Calculated properties

[PBEsol+SOC] TiMnTe4 [P-3m1], at 1.5 GPa: DOS near E_F (about ±0.2 eV) = 0.635 states/eV per atom, largest local spin magnetic moment μ_spin = 2.937 μ_B, maximum absolute local orbital moment = 0.077 μ_B